Simulation summary

With r²SCAN+D3(BJ), we obtain for Bi₃Se₄ (space group R3̄m) (-3% biaxial strain in the (0001) plane, other dimensions held) an average nearest-neighbor distance of 2.871 Å, a smallest first-neighbour distance of bismuth of 2.820 Å and a maximum first-shell bond length around bismuth of 3.114 Å.
Calculations on Pb₂Y₂ZnW₂O₁₂ (space group R3̄) (+1% biaxial strain in the (0001) plane, other dimensions held) with DFT-r2SCAN yield an average nearest-neighbor distance of 2.041 Å, a smallest first-neighbour distance of lead of 2.539 Å and a maximum first-shell bond length around lead of 2.563 Å.
Calculations on Np (space group P4/nmm) (+3.6% biaxial strain in the (001) plane, other dimensions held) with DFT-r2SCAN yield an average nearest-neighbor distance of 2.581 Å, a smallest first-neighbour distance of neptunium of 2.581 Å and a maximum first-shell bond length around neptunium of 2.581 Å.
Calculations on RbNdS₂ (space group R3̄m) (+1.5% shear strain between [0001] and [11-20]) with DFT-PBEsol yield an average nearest-neighbor distance of 2.922 Å, a smallest first-neighbour distance of neodymium of 2.799 Å and a maximum first-shell bond length around neodymium of 2.810 Å.
With DFT-PBEsol, we obtain for MnPt5Sb (space group P4/mmm) (on the lattice of MnCu5Sb) an average nearest-neighbor distance of 2.531 Å and an average distance from the Pt site to the atoms in its nearest-neighbour shell of 2.608 Å.
With DFT-r2SCAN, we obtain for PtAgNi2Al4 (space group Amm2) (on the lattice of PtCoNi2Al4) an average nearest-neighbor distance of 2.491 Å and a mean distance between the silver site and the 8 closest atoms of 2.604 Å.
Calculations on Ne (space group Im3̄m) (+3% biaxial strain in the (001) plane, other dimensions held) with HSE06+D3 (remark: doubtful: two programs disagree under rVV10) yield an average nearest-neighbor distance of 2.924 Å, a smallest first-neighbour distance of neon of 2.924 Å and a maximum first-shell bond length around neon of 2.924 Å.
Calculations on Ca₂Bi₂S₇ (space group Imma) (on the lattice of Sr2Bi2S7) with DFT-r2SCAN yield an average nearest-neighbor distance of 2.656 Å and a mean distance between the calcium site and the 8 closest atoms of 3.052 Å.
Calculations on ZrAgZn (space group P-62m) (+3.6% shear strain between [0001] and [1-100]) with DFT-r2SCAN yield an average nearest-neighbor distance of 2.690 Å, a smallest first-neighbour distance of silver of 2.611 Å and a maximum first-shell bond length around silver of 2.968 Å.
Calculations on HfRhCoGa (space group F4̄3m) (+3.6% shear strain between [110] and [001]) with DFT-PBEsol yield an average nearest-neighbor distance of 2.597 Å, a smallest first-neighbour distance of hafnium of 2.617 Å and a maximum first-shell bond length around hafnium of 2.686 Å.
Calculations on Cr₃C₂ (space group P4/mbm) (+1.5% biaxial strain in the (110) plane, other dimensions held) with DFT-r2SCAN yield an average nearest-neighbor distance of 1.951 Å, a smallest first-neighbour distance of chromium of 2.125 Å and a maximum first-shell bond length around chromium of 2.233 Å.
With DFT-r2SCAN, we obtain for Ba₂Au₄Zn₃Ga (space group P4̄m2) (+4.5% biaxial strain in the (001) plane, other dimensions held) an average nearest-neighbor distance of 2.884 Å, a smallest first-neighbour distance of barium of 3.487 Å and a maximum first-shell bond length around barium of 3.798 Å.
Calculations on Y4Ir3Au (space group P4/mmm) (+3% uniaxial strain along [100], other dimensions held) with DFT-r2SCAN yield an average nearest-neighbor distance of 2.995 Å, a smallest first-neighbour distance of yttrium of 2.961 Å and a maximum first-shell bond length around yttrium of 3.499 Å.
With DFT-r2SCAN, we obtain for BaCaPb (space group Pnma) (-1.5% biaxial strain in the (100) plane, other dimensions held) an average nearest-neighbor distance of 3.358 Å, a smallest first-neighbour distance of calcium of 3.238 Å and a maximum first-shell bond length around calcium of 3.301 Å.
With DFT-r2SCAN, we obtain for 1T-PdSe₂ (+2% uniaxial strain along [1-100], other dimensions held) an average nearest-neighbor distance of 2.534 Å, a smallest first-neighbour distance of selenium of 2.534 Å and a maximum first-shell bond length around selenium of 2.546 Å.
With DFT-PBEsol, we obtain for Al₆Te₂S (space group C2/m) (on the lattice of Sc6Te2S) an average nearest-neighbor distance of 2.652 Å and an average distance from the Al site to the atoms in its nearest-neighbour shell of 2.984 Å.
Calculations on Mg₄Sc₅Ni (space group P4/mmm) (+2% uniaxial strain along [001], other dimensions held) with DFT-r2SCAN yield an average nearest-neighbor distance of 3.072 Å, a smallest first-neighbour distance of scandium of 2.728 Å and a maximum first-shell bond length around scandium of 3.296 Å.
With DFT-r2SCAN, we obtain for YNi₄Si₆ (space group I4̄2m) (on the lattice of YRu4Si6) an average nearest-neighbor distance of 2.425 Å and a mean distance between the nickel site and the 8 closest atoms of 2.526 Å.
With DFT-PBEsol, we obtain for PuRu₂Si₂ (space group Fmmm) (+3.6% biaxial strain in the (001) plane, other dimensions held) (remark: not the ground state) an average nearest-neighbor distance of 2.565 Å, a smallest first-neighbour distance of plutonium of 3.212 Å and a maximum first-shell bond length around plutonium of 3.271 Å.
Calculations on Sr₂Zn₃Ga₄Si (space group P4̄m2) (+1.6% biaxial strain in the (001) plane, other dimensions held) with DFT-r2SCAN yield an average nearest-neighbor distance of 2.731 Å, a smallest first-neighbour distance of gallium of 2.544 Å and a maximum first-shell bond length around gallium of 2.614 Å.
With DFT-r2SCAN, we obtain for Co2PtPd8 (space group C2/m) (on the lattice of Co2PtNi8) an average nearest-neighbor distance of 2.430 Å and a mean distance between the palladium site and the 12 closest atoms of 2.507 Å.
Calculations on ScCu (space group Pm3̄m) (on the lattice of ScAg) with DFT-r2SCAN yield an average nearest-neighbor distance of 2.960 Å and a mean distance between the copper site and the 8 closest atoms of 2.960 Å.
Calculations on CoNi₅Al₂ (space group I4/mmm) (on the lattice of Ni5PtAl2) with DFT-r2SCAN yield an average nearest-neighbor distance of 2.534 Å and a mean distance between the cobalt site and the 12 closest atoms of 2.549 Å.
Calculations on Cs2NbO3F (space group I4mm) (on the lattice of Rb2NbO3F) with DFT-HSE06 yield an average nearest-neighbor distance of 2.207 Å and a mean distance between the cesium site and the 9 closest atoms of 2.975 Å.
Calculations on InFeGaF₆ (space group C2) (spins 90° spiral) with DFT-PBEsol yield an average nearest-neighbor distance of 2.018 Å.
With DFT-PBEsol, we obtain for D019 Fe₃Ge (spins up-up-down-down) an average nearest-neighbor distance of 2.481 Å.
With DFT-r2SCAN, we obtain for Ta₅Cr₄ (space group I4/mmm) (-3% biaxial strain in the (110) plane, other dimensions held) an average nearest-neighbor distance of 2.548 Å, a smallest first-neighbour distance of chromium of 2.502 Å and a maximum first-shell bond length around chromium of 3.169 Å.
Calculations on AuBiTe (space group C2/c) (+2.4% biaxial strain in the (001) plane, other dimensions held) with DFT-HSE06 yield an average nearest-neighbor distance of 2.758 Å, a smallest first-neighbour distance of gold of 2.736 Å and a maximum first-shell bond length around gold of 3.472 Å.
Calculations on Zr₄Ta₄SiGe₃ (space group Pm) (on the lattice of Zr4Mo4SiGe3) with DFT-r2SCAN yield an average nearest-neighbor distance of 2.637 Å and a mean distance between the tantalum site and the 6 closest atoms of 2.668 Å.
With DFT-r2SCAN, we obtain for TiWCSi (space group R3m) (on the lattice of ZrWCSi) an average nearest-neighbor distance of 2.302 Å and a mean distance between the titanium site and the 3 closest atoms of 2.179 Å.
Calculations on CdAs2 (space group I4122) (+1.6% biaxial strain in the (100) plane, other dimensions held) with DFT-HSE06 yield an average nearest-neighbor distance of 2.544 Å, a smallest first-neighbour distance of arsenic of 2.438 Å and a maximum first-shell bond length around arsenic of 2.762 Å.
Calculations on CaAuGa₆ (space group P4/mmm) (+3% biaxial strain in the (001) plane, other dimensions held) with DFT-r2SCAN yield an average nearest-neighbor distance of 2.708 Å, a smallest first-neighbour distance of calcium of 3.442 Å and a maximum first-shell bond length around calcium of 3.454 Å.